Computed values

Task: estimate the r2SCAN result for a pair made of a substitutional B impurity at the Si site and a F interstitial defect in 4H-silicon carbide (4H polytype, charge 0, Cs symmetry, local vibrational mode: the 4th highest of 4, in a phonon gap) (remark: its lab check passed, but had no case like this; the structure may be metastable in r2SCAN).
Answer: harmonic wavenumber 702 cm⁻¹ and ω_harm (defect B: ¹¹B → ¹⁰B) 710 cm⁻¹

Task: estimate the DD-PBE0 result for amorphous indium zinc oxide (In:Zn = 2:1 in atomic ratio) with interstitial chlorine (where at charge -1 it settles as chloride, Cl forming a 2.21 Å bond to Zn and a 2.80 Å bond to In, Fermi level at the bottom of the conduction band, ½Cl2 as the reference state) (remark: a learned potential made the glass; not checked against measurements; one site in one model; includes a lasting rearrangement of the glass).
Answer: defect formation energy, q = -1 -0.64 eV

Task: estimate the B3LYP-D4/C-PCM with no outer waters result for [NbCl5(H2O)] in aqueous solution (six-coordinate octahedral, total spin 0).
Answer: O–H bond length of the H with the most positive partial charge 0.973 angstrom, zero-point vibrational energy 80.6 kJ mol⁻¹ and ligancy of Nb 6

Q: What does RPBE//rev-vdW-DF2 give for CH3C(C)CH3_ads → CH3C(C)CH2_ads + H_ads on silicon-terminated Mo5Si3(110) (remark: not checked against measurements)?
A: The ΔE of reaction with adsorbates at infinite separation is 0.14 eV.